Calculated properties

According to DFT (PBE), Cd$_4$SSe$_2$Te in Cm (-1% uniaxial strain along [010]) has a longest distance from Se to its first shell of neighbours of 2.702 Å and a mean transverse strain of 0.338 %.

According to DFT (PBEsol), BaO$_6$SrTa$_2$ in P4/mmm has a density of states at the Fermi level of 0.236 states/eV per atom.

At the HSE06 hybrid DFT level, a sheet of WSSe shows a theoretical smallest direct gap of 2.237 eV.

According to DFT (PBEsol), octalithium plumbate in R$\bar{3}$ (at 2.5 GPa) has a mean electron mass of 0.70 m_e.

According to r2SCAN meta-GGA, CCr2 in P-3m1 has a volume of 9.7 Å³/atom.

According to DFT (PBE), GaInO$_3$ in Cm has a shortest distance from O to its first shell of neighbours of 1.897 Å and a longest distance from O to its first shell of neighbours of 2.226 Å.

According to DFT (PBEsol), O$_4$TiV in Pmn2$_1$ has a lattice constant a of 3.723 Å, a lattice constant b of 5.903 Å, a lattice constant c of 8.787 Å, a density of 2.800 g/cm³, a mean distance to the nearest neighbour of 1.799 Å and a shortest distance from O to its first shell of neighbours of 1.708 Å.

At the HSE06 hybrid DFT level, Cu$_3$S$_2$Se$_2$V in Cmm2 shows a theoretical smallest direct gap of 2.296 eV.

According to PBE+U, CdF$_6$FeK$_2$ in P4/mmm has a largest spin moment on one atom of 3.770 μB.

According to optB88-vdW, AgCu$_2$In in F$\bar{4}$3m has a theoretical band gap of 0.00 eV.

According to DFT (PBE), MnRhCd2 in Fm-3m (at 6 GPa) has a net moment of 0.89 μB/atom.

According to DFT (PBEsol), a sheet of HfS$_2$Se$_2$Sn (remark: doubtful) has a work function of 5.95 eV.